Q: What does HSE06 ΔSCF on r²SCAN+rVV10 geometries give for an I atom (bonded to Hf) of intact adsorbed HfI4 on bare anatase TiO2(101) (coverage 0.86 per nm²) (remark: its lab check passed, but had no case like this)?
A: The I 3d5/2 core-level binding energy (CLBE, from the surface's pre-adsorption vacuum level, aligned to one measured peak) is 623.70 eV.

Task: estimate the r²SCAN on HSE06 geometries result for La on Hf's site next to Mg on Hf's site in HfZrO4 (Pc) (polar orthorhombic phase, Hf and Zr in alternate (001) planes, charge 0, spin 1/2, about C1 symmetry, nucleus: Mg with 6 O at 2.00 to 2.27 Å, part of the defect, 3.09 Å from the atom with the most spin) (remark: a lower, rearranged state exists).
Answer: C_Q(²⁵Mg) 9.38 MHz and net unpaired spin inside the atomic Voronoi polyhedron 0.000 electrons

Task: estimate the RPBE ΔSCF on r²SCAN+rVV10 geometries result for a C atom (in C10H10Co2O4; bonded to O and 2 Co, and to Ir of the surface) of reacted dicobalt hexacarbonyl tert-butylacetylene (split into C10H10Co2O4 (on Ir), CO (on Ir and O) and CO2 (with O from the slab, with no bond to the surface)) on 0.25 ML O(fcc)/Ir(111)-(2×2) (adsorbed at an areal density of 0.98/nm²) (remark: not checked against measurements; other products may be lower).
Answer: core-level C 1s binding-energy shift (relative to C bonded to O and Co in gaseous CCTBA, a mean over 6 such atoms, after adding the adsorbate-free surface's work function) -2.07 eV

Q: What does r²SCAN with half a core hole give for an O atom (neighbours Zn at 1.95 Å (which has 5 O), Zn at 1.98 Å (4 O), Zn at 1.99 Å (4 O), Zn at 2.02 Å (4 O)) in amorphous Ga-Zn-O with Ga:Zn = 1:5 (sample 3, generated by quenching, no defect introduced, smeared by 1 eV, energy axis anchored to the peak position measured for ZnO) (remark: such values missed their lab check; a learned potential made the glass)?
A: The rising-edge energy at 0.25 Mb in the O K-edge absorption spectrum is 531.68 eV, the intensity-weighted mean energy of the O K-edge absorption (528–548 eV) is 539.20 eV, the position of the 1st of 4 absorption peaks at the O K edge is 534.5 eV, the O K-edge absorption peak energy (2nd of 4 peaks) is 539.4 eV, the position of the 3rd of 4 oxygen K-edge X-ray absorption peaks is 542.5 eV and the O K-edge XAS peak position (4th of 4 peaks) is 546.7 eV.

Task: estimate the LAK on r²SCAN geometries result for an O atom (neighbours Zn at 1.92 Å (which has 3 O), Ga at 2.00 Å (4 O), Zn at 2.10 Å (5 O), In at 2.11 Å (4 O); 2.46 Å from the defect) at an O vacancy holding one H (charge +1; as H on metal; the missing O was bonded to 1 In, 1 Ga and 1 Zn; nearest metals Ga at 1.8 Å, Zn at 2.3 Å, In at 2.6 Å, Ga at 3.2 Å and Zn at 3.3 Å) in amorphous InGaZnO_x (In/Ga/Zn molar ratio 1/2/1) (remark: such values missed their lab check; a learned potential made the glass).
Answer: electric quadrupole coupling constant C_Q of the O-17 nucleus 2.01 MHz and asymmetry η_Q of the quadrupole coupling tensor 0.66

Q: What does DFT-r2SCAN give for erbium-doped HfO₂ in the polar Pca2_1 phase, Er on 6.25% of cation sites with compensating V_O on 1.56% of O sites ((111) film, equibiaxial strain +2%, one SQS realization, cell contents Hf₃₀Er₂O₆₃) (remark: not checked against measurements; 4f levels left out)?
A: The calculated band-gap energy (counting any defect levels) is 4.0 eV.

Task: estimate the ωB97M-V/SMD//B3LYP-D4 result for the second transition state in the aqueous cleavage of the Ge-Ge bond of Ge(OH)2-Ge on an edge of a ten-atom cage cut from germanium and capped with H, as on a (100) face (a cluster model of germanium) by F⁻ (3 further explicit waters, etchant at 1 mol/L, associative path; at this point: Ge-Ge breaks).
Answer: Wiberg bond order between the central Ge and the leaving Ge 0.08, IAO-derived charge of the germanium center 1.36 e and charge of the departing Ge atom in the intrinsic atomic orbital basis -0.39 e

Q: What does rev-vdW-DF2 give for atomic Si adsorbed on Si-terminated Mo3Si(110) precovered with 11.8 O per nm² (1.35 nm² cell) (remark: the surface itself rearranges; the layer rearranges into a higher form than its reference, and a lower one may exist; the layer has a lower arrangement that the search missed)?
A: The adsorbate net charge from Bader charge analysis is -0.07 e, the change in work function due to adsorption is 0.01 eV and the top harmonic vibrational frequency of the adsorbed species is 326 1/cm.

Q: What does PBEsol ΔSCF on r²SCAN geometries give for a nearest-neighbor Si_Al–Te_As pair in zinc-blende AlAs (F-43m) (charge 0, atom: Te with 3 Al at 2.63 to 2.64 Å, part of the defect) (remark: such values missed their lab check, which had only other elements; one k-point can split like atoms by about 0.3 eV)?
A: The Te 3d BE shift referenced to the tellurium-on-arsenic defect with charge +1 is -0.85 eV.

Q: What does HSE06 on r²SCAN geometries give for an O atom (bonded to 2 In and 1 Zn; to 2 In and 2 Zn without the defect; 1.64 Å from the defect) at interstitial H (charge +1; as a hydroxyl; nearest metals Zn at 2.2 Å, Zn at 2.5 Å, In at 2.7 Å, In at 2.8 Å and Zn at 2.8 Å) in amorphous In-Zn-O with In:Zn = 1:3 (remark: such values missed their lab check; a learned potential made the glass)?
A: The electric quadrupole coupling constant C_Q of the O-17 nucleus is 3.06 MHz.

Q: What does DFT-r2SCAN give for Ar at the Σ5 (001) twist grain boundary in bcc Mo (substituting on the most compressed Mo site, one solute atom per 0.99 nm²) (remark: this method missed its lab check)?
A: The segregation energy ΔE_seg from a bulk Mo substitutional site (negative if bound) is -1.25 eV.

Q: What does HSE06-D3(BJ)//r²SCAN+rVV10 give for the reaction CoI2* → CoI2(g) at the added Co atom (originally bonded to 4 Cl) on CoCl₂(10-14) with an extra CoCl₂ formula unit (cell area 1.49 nm²) (remark: not checked against measurements)?
A: The desorption energy of the etching product is 1.52 eV.